Task: estimate the r²SCAN's bands fitted to HSE06's (with spin-orbit coupling) result for AgZnGaSe3 (space group C2221) (temperature: 900, bands: hse06, carriers: electrons, doping: 19).
Answer: electronic band gap used (HSE06 hybrid functional, spin-orbit effects included) 1.49 eV

Task: estimate the r²SCAN's bands fitted to HSE06's (with spin-orbit coupling) result for Mg3HgTe4 (space group R3m) (temperature: 300, bands: hse06, carriers: electrons, doping: 19).
Answer: electronic band gap used (HSE06 hybrid functional, spin-orbit effects included) 1.22 eV

Q: What does r²SCAN's bands fitted to HSE06's (with spin-orbit coupling) give for CuGa5Te8 (space group P-42m)?
A: The electronic band gap used (HSE06 hybrid functional, spin-orbit effects included) is 0.78 eV.

Q: What does r²SCAN's bands fitted to HSE06's (with spin-orbit coupling) give for chalcopyrite magnesium germanium arsenide?
A: The electronic band gap used (HSE06 hybrid functional, spin-orbit effects included) is 1.75 eV.

Q: What does r²SCAN's bands fitted to HSE06's (with spin-orbit coupling) give for Ta2Ni3Se8 (space group Pbam)?
A: The electronic band gap used (HSE06 hybrid functional, spin-orbit effects included) is 0.85 eV.

Q: What does r²SCAN's bands fitted to HSE06's (with spin-orbit coupling) give for BaP4Te2 (space group Pnma)?
A: The electronic band gap used (HSE06 hybrid functional, spin-orbit effects included) is 1.64 eV.

Q: What does r²SCAN's bands fitted to HSE06's (with spin-orbit coupling) give for silicon disulfide (space group P21/c)?
A: The electronic band gap used (HSE06 hybrid functional, spin-orbit effects included) is 4.07 eV.

Task: estimate the r²SCAN's bands fitted to HSE06's (with spin-orbit coupling) result for SrTiN2 (space group P4/nmm).
Answer: electronic band gap used (HSE06 hybrid functional, spin-orbit effects included) 1.94 eV

Task: estimate the r²SCAN's bands fitted to HSE06's (with spin-orbit coupling) result for Cu2CdSiTe2S2 (space group C2).
Answer: electronic band gap used (HSE06 hybrid functional, spin-orbit effects included) 1.55 eV

Q: What does r²SCAN's bands fitted to HSE06's (with spin-orbit coupling) give for MgCd2ZnTe4 (space group I-4)?
A: The electronic band gap used (HSE06 hybrid functional, spin-orbit effects included) is 1.86 eV.

Q: What does r²SCAN's bands fitted to HSE06's (with spin-orbit coupling) give for Pb3CdSe4 (space group R-3m) (temperature: 600, bands: hse06, carriers: electrons, doping: 19)?
A: The electronic band gap used (HSE06 hybrid functional, spin-orbit effects included) is 0.43 eV.

Task: estimate the r²SCAN's bands fitted to HSE06's (with spin-orbit coupling) result for chalcopyrite MgSnP2.
Answer: electronic band gap used (HSE06 hybrid functional, spin-orbit effects included) 2.14 eV

Task: estimate the r²SCAN's bands fitted to HSE06's (with spin-orbit coupling) result for Cu2ZnIn2S5 (space group Cm).
Answer: electronic band gap used (HSE06 hybrid functional, spin-orbit effects included) 1.17 eV

Q: What does r²SCAN's bands fitted to HSE06's (with spin-orbit coupling) give for Mg3ZnS4 (space group P-43m)?
A: The electronic band gap used (HSE06 hybrid functional, spin-orbit effects included) is 4.11 eV.

Task: estimate the r²SCAN's bands fitted to HSE06's (with spin-orbit coupling) result for La2HgS4 (space group C2/m).
Answer: electronic band gap used (HSE06 hybrid functional, spin-orbit effects included) 3.12 eV

Q: What does r²SCAN's bands fitted to HSE06's (with spin-orbit coupling) give for Li2PbSiS4 (space group I-42m)?
A: The electronic band gap used (HSE06 hybrid functional, spin-orbit effects included) is 2.14 eV.

Task: estimate the r²SCAN's bands fitted to HSE06's (with spin-orbit coupling) result for CdSbS2Br (space group C2/m).
Answer: electronic band gap used (HSE06 hybrid functional, spin-orbit effects included) 2.28 eV

Q: What does r²SCAN's bands fitted to HSE06's (with spin-orbit coupling) give for Ga2GeTe (space group I-42d)?
A: The electronic band gap used (HSE06 hybrid functional, spin-orbit effects included) is 1.00 eV.

Q: What does r²SCAN's bands fitted to HSE06's (with spin-orbit coupling) give for AgPS (space group Pnma)?
A: The electronic band gap used (HSE06 hybrid functional, spin-orbit effects included) is 0.88 eV.

Q: What does r²SCAN's bands fitted to HSE06's (with spin-orbit coupling) give for stannite CZGS?
A: The electronic band gap used (HSE06 hybrid functional, spin-orbit effects included) is 1.64 eV.

Task: estimate the r²SCAN's bands fitted to HSE06's (with spin-orbit coupling) result for La2GeCl2 (space group R-3m) (temperature: 900, bands: hse06, carriers: holes, doping: 19).
Answer: electronic band gap used (HSE06 hybrid functional, spin-orbit effects included) 0.66 eV

Task: estimate the r²SCAN's bands fitted to HSE06's (with spin-orbit coupling) result for tetradymite Bi2Te2S.
Answer: electronic band gap used (HSE06 hybrid functional, spin-orbit effects included) 0.11 eV

Q: What does r²SCAN's bands fitted to HSE06's (with spin-orbit coupling) give for Li2BaSiTe4 (space group I-42m)?
A: The electronic band gap used (HSE06 hybrid functional, spin-orbit effects included) is 1.40 eV.

Q: What does r²SCAN's bands fitted to HSE06's (with spin-orbit coupling) give for BeGeAsP (space group Cc)?
A: The electronic band gap used (HSE06 hybrid functional, spin-orbit effects included) is 1.32 eV.

Task: estimate the r²SCAN's bands fitted to HSE06's (with spin-orbit coupling) result for Cd2TeSe (space group P-4m2) (temperature: 300, bands: hse06, carriers: electrons, doping: 19).
Answer: electronic band gap used (HSE06 hybrid functional, spin-orbit effects included) 1.11 eV

Q: What does r²SCAN's bands fitted to HSE06's (with spin-orbit coupling) give for Ag2MgSiSe4 (space group I-4)?
A: The electronic band gap used (HSE06 hybrid functional, spin-orbit effects included) is 2.19 eV.

Task: estimate the r²SCAN's bands fitted to HSE06's (with spin-orbit coupling) result for Ba2ZnWO6 (space group Fm-3m).
Answer: electronic band gap used (HSE06 hybrid functional, spin-orbit effects included) 4.46 eV

Q: What does r²SCAN's bands fitted to HSE06's (with spin-orbit coupling) give for Zn2Ni3O8 (space group C2/m)?
A: The electronic band gap used (HSE06 hybrid functional, spin-orbit effects included) is 2.32 eV.

Task: estimate the r²SCAN's bands fitted to HSE06's (with spin-orbit coupling) result for KLuZnTe3 (space group Cmcm).
Answer: electronic band gap used (HSE06 hybrid functional, spin-orbit effects included) 1.80 eV

Task: estimate the r²SCAN's bands fitted to HSE06's (with spin-orbit coupling) result for Cu2Ga2Se3S (space group C2).
Answer: electronic band gap used (HSE06 hybrid functional, spin-orbit effects included) 1.52 eV

Q: What does r²SCAN's bands fitted to HSE06's (with spin-orbit coupling) give for Li2SnS3 (space group Cc)?
A: The electronic band gap used (HSE06 hybrid functional, spin-orbit effects included) is 2.91 eV.

Task: estimate the r²SCAN's bands fitted to HSE06's (with spin-orbit coupling) result for scheelite-type strontium tungstate.
Answer: electronic band gap used (HSE06 hybrid functional, spin-orbit effects included) 6.13 eV